DFT results

Hf4Ni4Ga2SbAs (I-4, no. 82), gap: HSE06, wavelength: 365, period: 100, width: 30, height: 140
functional: Meep, on r²SCAN with the gap of HSE06
wire-grid extinction ratio at 365 nm: 57.5 dB
wire-grid transmittance at 365 nm: 60 %

CoVO4 (I4_1md, no. 109)
functional: Meep, on r²SCAN+U with the gap of HSE06
wire-grid extinction ratio at 365 nm: 30.3 dB
wire-grid transmittance at 365 nm: 64 %